With r2SCAN, we obtain for an O atom (of a hydroxyl; neighbours In at 2.19 Å (which has 6 O), In at 2.20 Å (6 O); H at 0.965 Å; 0.97 Å from the defect) at interstitial H (charge +1; as a hydroxyl; nearest metals In at 2.7 Å, In at 2.7 Å, Ga at 2.9 Å, In at 3.6 Å and Ga at 4.0 Å) in InGaZnO4 (amorphous, low density, 5.53 g/cm³) (remark: not checked against measurements; a learned potential made the glass; without the cell's charged background, about 0.2 eV higher per unit of positive charge; with the core hole its sign may differ) an initial-state chemical shift of the O 1s binding energy from its mean in the defect-free film of 0.21 eV and an initial-state O 1s core-level binding energy shift relative to the same atom in the defect-free structure of 0.29 eV.
Calculations on an O atom (bonded to 3 In and 1 Ga; 3.98 Å from the defect) at interstitial H (charge -1; as H on metal; nearest metals In at 1.9 Å, In at 2.0 Å, Ga at 3.0 Å, In at 3.1 Å and In at 3.4 Å) in a-InGaO (In:Ga = 3:1) with r2SCAN (remark: not checked against measurements; a learned potential made the glass; usually not the lowest form at this charge; includes a lasting rearrangement of the glass; without the cell's charged background, about 0.2 eV higher per unit of positive charge; with the core hole its sign may differ) yield an initial-state chemical shift of the O 1s binding energy from its mean in the defect-free film of 0.21 eV and an initial-state O 1s core-level binding energy shift relative to the same atom in the defect-free structure of 0.01 eV.
Calculations on an O atom (bonded to 4 Zn; 3.00 Å from the defect) at an O vacancy (charge 0; the missing O was bonded to 4 Zn; nearest metals Zn at 1.5 Å, Zn at 1.7 Å, Zn at 2.0 Å, Zn at 2.1 Å and Zn at 2.8 Å) in a-GaZnO (Ga:Zn = 1:5) with r2SCAN (remark: not checked against measurements; a learned potential made the glass; with the core hole its sign may differ) yield an initial-state chemical shift of the O 1s binding energy from its mean in the defect-free film of 0.09 eV and an initial-state O 1s core-level binding energy shift relative to the same atom in the defect-free structure of 0.13 eV.
Calculations on an O atom (of a hydroxyl; neighbours In at 2.17 Å (which has 5 O), In at 2.20 Å (6 O), In at 2.31 Å (6 O); H at 0.971 Å; 0.97 Å from the defect) at interstitial H (charge -1; as a hydroxyl; nearest metals In at 2.5 Å, In at 2.6 Å, In at 2.8 Å, In at 2.8 Å and Zn at 3.4 Å) in a-In–Ga–Zn–O with cation ratio In:Ga:Zn = 10:1:1 with r2SCAN (remark: not checked against measurements; a learned potential made the glass; it may ionize in a larger cell; metals trap two of the electrons, and in HSE06 such forms are almost never as stable as charge +1; without the cell's charged background, about 0.2 eV higher per unit of positive charge; with the core hole its sign may differ) yield an initial-state chemical shift of the O 1s binding energy from its mean in the defect-free film of 1.17 eV and an initial-state O 1s core-level binding energy shift relative to the same atom in the defect-free structure of 1.02 eV.
Calculations on an O atom (bonded to 2 In and 2 Zn; 3.75 Å from the defect) at an O vacancy (charge +2; the missing O was bonded to 2 In and 2 Zn; nearest metals Zn at 1.9 Å, In at 2.2 Å, In at 2.3 Å, Zn at 2.6 Å and Ga at 3.2 Å) in a-In–Ga–Zn–O with cation ratio In:Ga:Zn = 5:1:6 with r2SCAN (remark: not checked against measurements; a learned potential made the glass; without the cell's charged background, about 0.2 eV higher per unit of positive charge; with the core hole its sign may differ) yield an initial-state chemical shift of the O 1s binding energy from its mean in the defect-free film of -0.24 eV and an initial-state O 1s core-level binding energy shift relative to the same atom in the defect-free structure of -0.28 eV.
Calculations on an O atom (bonded to 1 In, 1 Ga and 1 Zn; to 2 In, 1 Ga and 1 Zn without the defect; 2.71 Å from the defect) at interstitial H (charge -1; as a hydroxyl; nearest metals In at 2.7 Å, In at 2.8 Å, In at 2.9 Å, Ga at 2.9 Å and Ga at 2.9 Å) in a-In–Ga–Zn–O with cation ratio In:Ga:Zn = 2:1:1 with r2SCAN (remark: not checked against measurements; a learned potential made the glass; metals trap two of the electrons, and in HSE06 such forms are almost never as stable as charge +1; includes a lasting rearrangement of the glass; without the cell's charged background, about 0.2 eV higher per unit of positive charge; with the core hole its sign may differ) yield an initial-state chemical shift of the O 1s binding energy from its mean in the defect-free film of -0.54 eV and an initial-state O 1s core-level binding energy shift relative to the same atom in the defect-free structure of -0.58 eV.
With r2SCAN, we obtain for an O atom (bonded to 2 In and 2 Ga; to 1 In and 2 Ga without the defect; 2.74 Å from the defect) at an O vacancy (charge 0; the missing O was bonded to 1 In and 2 Ga; nearest metals Ga at 1.6 Å, Ga at 1.7 Å, In at 2.0 Å, Ga at 3.0 Å and Ga at 3.3 Å) in a-In–Ga–Zn–O with cation ratio In:Ga:Zn = 1:4:1 (remark: not checked against measurements; a learned potential made the glass; with the core hole its sign may differ) an initial-state chemical shift of the O 1s binding energy from its mean in the defect-free film of -0.05 eV and an initial-state O 1s core-level binding energy shift relative to the same atom in the defect-free structure of 0.11 eV.
Calculations on an O atom (bonded to 2 In, 1 Ga and 1 Zn; to 2 In and 1 Zn without the defect; 1.64 Å from the defect) at an O vacancy holding one H (charge -1; as H on metal; the missing O was bonded to 2 In and 1 Zn; nearest metals Ga at 1.1 Å, Zn at 1.8 Å, Zn at 2.0 Å, In at 3.3 Å and Zn at 3.4 Å) in a-In–Ga–Zn–O with cation ratio In:Ga:Zn = 3:1:1 with r2SCAN (remark: not checked against measurements; a learned potential made the glass; it may ionize in a larger cell; metals trap two of the electrons, and in HSE06 such forms are almost never as stable as charge +1; without the cell's charged background, about 0.2 eV higher per unit of positive charge; with the core hole its sign may differ) yield an initial-state chemical shift of the O 1s binding energy from its mean in the defect-free film of -0.07 eV and an initial-state O 1s core-level binding energy shift relative to the same atom in the defect-free structure of 0.24 eV.
Calculations on an O atom (of a hydroxyl; neighbours Zn at 2.08 Å (which has 4 O), In at 2.24 Å (6 O), In at 2.24 Å (5 O); H at 0.971 Å; 0.97 Å from the defect) at interstitial H (charge -1; as a hydroxyl; nearest metals Zn at 2.4 Å, Zn at 2.4 Å, In at 2.6 Å, In at 2.7 Å and In at 2.9 Å) in a-In–Ga–Zn–O with cation ratio In:Ga:Zn = 3:1:2 with r2SCAN (remark: not checked against measurements; a learned potential made the glass; the structure isn't a minimum in HSE06; it may ionize in a larger cell; metals trap two of the electrons, and in HSE06 such forms are almost never as stable as charge +1; includes a lasting rearrangement of the glass; without the cell's charged background, about 0.2 eV higher per unit of positive charge; with the core hole its sign may differ) yield an initial-state chemical shift of the O 1s binding energy from its mean in the defect-free film of 0.91 eV and an initial-state O 1s core-level binding energy shift relative to the same atom in the defect-free structure of 0.79 eV.
Calculations on an O atom (bonded to 3 Ga; 3.04 Å from the defect) at an O vacancy holding one H (charge -1; as H on metal; the missing O was bonded to 3 Ga; nearest metals Ga at 1.5 Å, Ga at 1.7 Å, Ga at 2.1 Å, Ga at 3.2 Å and Ga at 3.4 Å) in amorphous Ga-Zn oxide (Ga:Zn = 5:1) with r2SCAN (remark: not checked against measurements; a learned potential made the glass; metals trap two of the electrons, and in HSE06 such forms are almost never as stable as charge +1; without the cell's charged background, about 0.2 eV higher per unit of positive charge; with the core hole its sign may differ) yield an initial-state chemical shift of the O 1s binding energy from its mean in the defect-free film of -0.39 eV and an initial-state O 1s core-level binding energy shift relative to the same atom in the defect-free structure of -0.16 eV.
Calculations on an O atom (bonded to 1 In and 3 Zn; 2.97 Å from the defect) at an O vacancy (charge +2; the missing O was bonded to 1 In and 3 Zn; nearest metals In at 2.3 Å, Zn at 2.4 Å, Zn at 2.5 Å, Zn at 2.7 Å and Zn at 3.3 Å) in a-InZnO (In:Zn = 1:2) with r2SCAN (remark: not checked against measurements; a learned potential made the glass; without the cell's charged background, about 0.2 eV higher per unit of positive charge; with the core hole its sign may differ) yield an initial-state chemical shift of the O 1s binding energy from its mean in the defect-free film of 0.23 eV and an initial-state O 1s core-level binding energy shift relative to the same atom in the defect-free structure of 0.01 eV.
Calculations on an O atom (bonded to 3 Ga; 3.04 Å from the defect) at an O vacancy holding one H (charge +1; as H on metal; the missing O was bonded to 3 Ga; nearest metals Ga at 1.8 Å, Ga at 1.9 Å, Ga at 2.4 Å, Ga at 3.3 Å and Ga at 3.6 Å) in non-crystalline Ga2O3 with r2SCAN (remark: not checked against measurements; a learned potential made the glass; without the cell's charged background, about 0.2 eV higher per unit of positive charge; with the core hole its sign may differ) yield an initial-state chemical shift of the O 1s binding energy from its mean in the defect-free film of 0.31 eV and an initial-state O 1s core-level binding energy shift relative to the same atom in the defect-free structure of 0.09 eV.
With r2SCAN, we obtain for an O atom (bonded to 2 In and 1 Zn; 3.51 Å from the defect) at interstitial H (charge +1; as a hydroxyl; nearest metals Ga at 2.3 Å, Zn at 2.4 Å, Ga at 2.5 Å, Zn at 2.7 Å and Ga at 2.9 Å) in a-In–Ga–Zn–O with cation ratio In:Ga:Zn = 1:2:1 (remark: not checked against measurements; a learned potential made the glass; without the cell's charged background, about 0.2 eV higher per unit of positive charge; with the core hole its sign may differ) an initial-state chemical shift of the O 1s binding energy from its mean in the defect-free film of -0.23 eV and an initial-state O 1s core-level binding energy shift relative to the same atom in the defect-free structure of 0.04 eV.
Calculations on an O atom (bonded to 2 In, 1 Ga and 1 Zn; to 2 In and 1 Ga without the defect; 3.16 Å from the defect) at an O vacancy (charge 0; the missing O was bonded to 2 In, 1 Ga and 1 Zn; nearest metals Zn at 1.7 Å, Ga at 1.7 Å, In at 2.6 Å, In at 3.0 Å and In at 3.7 Å) in a-In–Ga–Zn–O with cation ratio In:Ga:Zn = 3:2:1 with r2SCAN (remark: not checked against measurements; a learned potential made the glass; with the core hole its sign may differ) yield an initial-state chemical shift of the O 1s binding energy from its mean in the defect-free film of 0.33 eV and an initial-state O 1s core-level binding energy shift relative to the same atom in the defect-free structure of -0.02 eV.
Calculations on an O atom (bonded to 1 In and 3 Zn; 3.17 Å from the defect) at an O vacancy holding one H (charge +1; as H on metal; the missing O was bonded to 2 In and 2 Zn; nearest metals Zn at 1.8 Å, Zn at 1.9 Å, In at 2.2 Å, In at 2.6 Å and Ga at 3.4 Å) in a-In–Ga–Zn–O with cation ratio In:Ga:Zn = 2:1:2 with r2SCAN (remark: not checked against measurements; a learned potential made the glass; without the cell's charged background, about 0.2 eV higher per unit of positive charge; with the core hole its sign may differ) yield an initial-state chemical shift of the O 1s binding energy from its mean in the defect-free film of -0.05 eV and an initial-state O 1s core-level binding energy shift relative to the same atom in the defect-free structure of 0.08 eV.
Calculations on an O atom (bonded to 1 In, 1 Ga and 1 Zn; 3.44 Å from the defect) at interstitial H (charge +1; as a hydroxyl; nearest metals Ga at 2.4 Å, Ga at 2.6 Å, In at 2.8 Å, Zn at 3.1 Å and In at 3.3 Å) in a-In–Ga–Zn–O with cation ratio In:Ga:Zn = 1:1:2 with r2SCAN (remark: not checked against measurements; a learned potential made the glass; without the cell's charged background, about 0.2 eV higher per unit of positive charge; with the core hole its sign may differ) yield an initial-state chemical shift of the O 1s binding energy from its mean in the defect-free film of -0.11 eV and an initial-state O 1s core-level binding energy shift relative to the same atom in the defect-free structure of 0.06 eV.
With r2SCAN, we obtain for an O atom (bonded to 2 In and 2 Zn; 3.08 Å from the defect) at an O vacancy (charge +2; the missing O was bonded to 2 In and 2 Zn; nearest metals Zn at 1.8 Å, Zn at 2.4 Å, In at 2.6 Å, Zn at 2.6 Å and In at 2.7 Å) in a-InZnO (In:Zn = 1:3) (remark: not checked against measurements; a learned potential made the glass; without the cell's charged background, about 0.2 eV higher per unit of positive charge; with the core hole its sign may differ) an initial-state chemical shift of the O 1s binding energy from its mean in the defect-free film of -0.23 eV and an initial-state O 1s core-level binding energy shift relative to the same atom in the defect-free structure of 0.07 eV.
Calculations on an O atom (bonded to 1 Ga and 2 Zn; 3.31 Å from the defect) at an O vacancy holding one H (charge -1; as H on metal; the missing O was bonded to 1 Ga and 3 Zn; nearest metals Zn at 1.4 Å, Zn at 1.4 Å, Zn at 1.6 Å, Zn at 3.4 Å and Zn at 3.4 Å) in a-In–Ga–Zn–O with cation ratio In:Ga:Zn = 1:3:6 with r2SCAN (remark: not checked against measurements; a learned potential made the glass; metals trap two of the electrons, and in HSE06 such forms are almost never as stable as charge +1; without the cell's charged background, about 0.2 eV higher per unit of positive charge; with the core hole its sign may differ) yield an initial-state chemical shift of the O 1s binding energy from its mean in the defect-free film of -0.09 eV and an initial-state O 1s core-level binding energy shift relative to the same atom in the defect-free structure of -0.14 eV.
Calculations on an O atom (bonded to 4 Zn; 3.56 Å from the defect) at an O vacancy holding one H (charge +1; as H on metal; the missing O was bonded to 4 Zn; nearest metals Zn at 2.1 Å, Zn at 2.3 Å, Zn at 2.4 Å, Zn at 2.6 Å and Zn at 3.3 Å) in amorphous In-Ga-Zn oxide (In:Ga:Zn = 1:1:4) with r2SCAN (remark: not checked against measurements; a learned potential made the glass; includes a lasting rearrangement of the glass; without the cell's charged background, about 0.2 eV higher per unit of positive charge; with the core hole its sign may differ) yield an initial-state chemical shift of the O 1s binding energy from its mean in the defect-free film of 0.50 eV and an initial-state O 1s core-level binding energy shift relative to the same atom in the defect-free structure of 0.59 eV.
With r2SCAN, we obtain for an O atom (bonded to 1 In and 2 Ga; 3.59 Å from the defect) at interstitial H (charge -1; as a hydroxyl; nearest metals Ga at 2.4 Å, In at 2.6 Å, Ga at 2.9 Å, Ga at 3.0 Å and Ga at 3.1 Å) in a-InGaO (In:Ga = 1:1) (remark: not checked against measurements; a learned potential made the glass; metals trap two of the electrons, and in HSE06 such forms are almost never as stable as charge +1; includes a lasting rearrangement of the glass; without the cell's charged background, about 0.2 eV higher per unit of positive charge; with the core hole its sign may differ) an initial-state chemical shift of the O 1s binding energy from its mean in the defect-free film of -0.23 eV and an initial-state O 1s core-level binding energy shift relative to the same atom in the defect-free structure of 0.04 eV.
With r2SCAN, we obtain for an O atom (bonded to 2 In and 2 Zn; 3.49 Å from the defect) at an O vacancy (charge +2; the missing O was bonded to 4 Zn; nearest metals Zn at 1.7 Å, Zn at 2.1 Å, Zn at 2.9 Å, Zn at 2.9 Å and Zn at 3.0 Å) in a-InZnO (In:Zn = 1:5) (remark: not checked against measurements; a learned potential made the glass; without the cell's charged background, about 0.2 eV higher per unit of positive charge; with the core hole its sign may differ) an initial-state chemical shift of the O 1s binding energy from its mean in the defect-free film of -0.18 eV and an initial-state O 1s core-level binding energy shift relative to the same atom in the defect-free structure of -0.28 eV.
With r2SCAN, we obtain for an O atom (bonded to 1 Ga and 3 Zn; to 1 Ga and 2 Zn without the defect; 2.36 Å from the defect) at interstitial H (charge +1; as a hydroxyl; nearest metals Zn at 2.4 Å, In at 2.4 Å, Zn at 2.5 Å, Zn at 2.7 Å and Zn at 2.7 Å) in amorphous In-Ga-Zn oxide (In:Ga:Zn = 1:3:2) (remark: not checked against measurements; a learned potential made the glass; without the cell's charged background, about 0.2 eV higher per unit of positive charge; with the core hole its sign may differ) an initial-state chemical shift of the O 1s binding energy from its mean in the defect-free film of 0.16 eV and an initial-state O 1s core-level binding energy shift relative to the same atom in the defect-free structure of 0.44 eV.
With r2SCAN, we obtain for an O atom (bonded to 3 Ga and 1 Zn; to 2 Ga and 1 Zn without the defect; 2.08 Å from the defect) at an O vacancy holding two H (charge +2; as one H on metal and a hydroxyl; the missing O was bonded to 3 Ga; nearest metals Ga at 1.6 Å, Ga at 2.0 Å, Ga at 2.3 Å, Zn at 3.1 Å and Ga at 3.2 Å) in amorphous Ga-Zn oxide (Ga:Zn = 2:1) (remark: not checked against measurements; a learned potential made the glass; without the cell's charged background, about 0.2 eV higher per unit of positive charge; with the core hole its sign may differ) an initial-state chemical shift of the O 1s binding energy from its mean in the defect-free film of 0.98 eV and an initial-state O 1s core-level binding energy shift relative to the same atom in the defect-free structure of 1.30 eV.
With r2SCAN, we obtain for an O atom (bonded to 3 Ga; 3.95 Å from the defect) at interstitial H (charge -1; as a hydroxyl; nearest metals Ga at 2.4 Å, Ga at 2.4 Å, In at 2.5 Å, In at 2.6 Å and Ga at 3.0 Å) in a-InGaO (In:Ga = 1:5) (remark: not checked against measurements; a learned potential made the glass; metals trap two of the electrons, and in HSE06 such forms are almost never as stable as charge +1; without the cell's charged background, about 0.2 eV higher per unit of positive charge; with the core hole its sign may differ) an initial-state chemical shift of the O 1s binding energy from its mean in the defect-free film of -0.13 eV and an initial-state O 1s core-level binding energy shift relative to the same atom in the defect-free structure of -0.19 eV.
Calculations on an O atom (bonded to 3 Ga; 3.21 Å from the defect) at interstitial H (charge +1; as a hydroxyl; nearest metals Ga at 2.4 Å, Ga at 2.4 Å, Ga at 2.7 Å, Ga at 2.8 Å and Ga at 3.0 Å) in amorphous In-Ga oxide (In:Ga = 1:2) with r2SCAN (remark: not checked against measurements; a learned potential made the glass; includes a lasting rearrangement of the glass; without the cell's charged background, about 0.2 eV higher per unit of positive charge; with the core hole its sign may differ) yield an initial-state chemical shift of the O 1s binding energy from its mean in the defect-free film of 0.30 eV and an initial-state O 1s core-level binding energy shift relative to the same atom in the defect-free structure of 0.05 eV.
With r2SCAN, we obtain for an O atom (bonded to 1 In, 1 Ga and 1 Zn; 3.37 Å from the defect) at interstitial H (charge -1; as H on metal; nearest metals In at 1.8 Å, In at 2.1 Å, Ga at 2.9 Å, In at 3.0 Å and Ga at 3.4 Å) in a-In–Ga–Zn–O with cation ratio In:Ga:Zn = 2:3:1 (remark: not checked against measurements; a learned potential made the glass; usually not the lowest form at this charge; without the cell's charged background, about 0.2 eV higher per unit of positive charge; with the core hole its sign may differ) an initial-state chemical shift of the O 1s binding energy from its mean in the defect-free film of -0.47 eV and an initial-state O 1s core-level binding energy shift relative to the same atom in the defect-free structure of -0.01 eV.
Calculations on an O atom (bonded to 1 In and 2 Zn; 3.48 Å from the defect) at an O vacancy (charge +2; the missing O was bonded to 1 In and 3 Zn; nearest metals Zn at 2.0 Å, Zn at 2.2 Å, Zn at 2.5 Å, In at 2.6 Å and Zn at 3.4 Å) in a-InZnO (In:Zn = 1:1) with r2SCAN (remark: not checked against measurements; a learned potential made the glass; without the cell's charged background, about 0.2 eV higher per unit of positive charge; with the core hole its sign may differ) yield an initial-state chemical shift of the O 1s binding energy from its mean in the defect-free film of 0.18 eV and an initial-state O 1s core-level binding energy shift relative to the same atom in the defect-free structure of 0.27 eV.
Calculations on an O atom (bonded to 1 In, 1 Ga and 1 Zn; 3.36 Å from the defect) at an O vacancy holding one H (charge +1; as H on metal; the missing O was bonded to 2 In and 2 Zn; nearest metals In at 2.0 Å, Zn at 2.2 Å, In at 2.3 Å, Zn at 2.6 Å and In at 3.4 Å) in a-In–Ga–Zn–O with cation ratio In:Ga:Zn = 4:2:3 with r2SCAN (remark: not checked against measurements; a learned potential made the glass; without the cell's charged background, about 0.2 eV higher per unit of positive charge; with the core hole its sign may differ) yield an initial-state chemical shift of the O 1s binding energy from its mean in the defect-free film of -0.28 eV and an initial-state O 1s core-level binding energy shift relative to the same atom in the defect-free structure of 0.11 eV.
With r2SCAN, we obtain for an O atom (bonded to 1 In, 1 Ga and 1 Zn; to 2 In, 1 Ga and 1 Zn without the defect; 3.17 Å from the defect) at interstitial H (charge -1; as a hydroxyl; nearest metals Ga at 2.4 Å, Ga at 2.6 Å, Zn at 2.6 Å, In at 2.7 Å and In at 2.8 Å) in a-In–Ga–Zn–O with cation ratio In:Ga:Zn = 5:1:3 (remark: not checked against measurements; a learned potential made the glass; it may ionize in a larger cell; metals trap two of the electrons, and in HSE06 such forms are almost never as stable as charge +1; includes a lasting rearrangement of the glass; without the cell's charged background, about 0.2 eV higher per unit of positive charge; with the core hole its sign may differ) an initial-state chemical shift of the O 1s binding energy from its mean in the defect-free film of -0.34 eV and an initial-state O 1s core-level binding energy shift relative to the same atom in the defect-free structure of -0.85 eV.
Calculations on an O atom (neighbours Ga at 1.83 Å (which has 4 O), Zn at 1.93 Å (4 O), Zn at 1.97 Å (5 O)) in a-GaZnO (Ga:Zn = 1:1) (undefected host, quenched structure no. 1) with r2SCAN (remark: not checked against measurements; a learned potential made the glass) yield an initial-state chemical shift of the O 1s binding energy from its mean in the defect-free film of -0.31 eV.
With r2SCAN, we obtain for an O atom (bonded to 2 In and 2 Ga; 3.64 Å from the defect) at interstitial H (charge -1; as H on metal; nearest metals Zn at 1.6 Å, In at 1.8 Å, In at 3.0 Å, Ga at 3.2 Å and In at 3.2 Å) in a-In–Ga–Zn–O with cation ratio In:Ga:Zn = 4:1:1 (remark: not checked against measurements; a learned potential made the glass; usually not the lowest form at this charge; without the cell's charged background, about 0.2 eV higher per unit of positive charge; with the core hole its sign may differ) an initial-state chemical shift of the O 1s binding energy from its mean in the defect-free film of -0.12 eV and an initial-state O 1s core-level binding energy shift relative to the same atom in the defect-free structure of -0.07 eV.